Computed values

rhombohedral PdCoO₂(011̄2) on a hexagonal Sc₂O₂S(0001) substrate was studied in r²SCAN+rVV10 (remark: this method failed a lab check: work of separation), where its ideal work of separation equals 1.40 J/m^2.